First-principles data

compound  symmetry  system  method  migration barrier for Ag by vacancies in all three directions, by a learned potential [eV]
lithium silver selenide Li$_7$Ag$_5$Se$_6$  C2  ion: Ag, by: vacancy, directions: 3  a learned potential (on structures that it relaxed and DFT didn't)  0.15